Hg2Cd2STe3 in P3m1 | r2SCAN | shear modulus (VRH average): 12.44 GPa | Hill-averaged Young's modulus: 34.00 GPa | elastic constant C11: 58.60 GPa | elastic constant C12: 36.93 GPa | elastic constant C13: 29.15 GPa | elastic constant C33: 74.44 GPa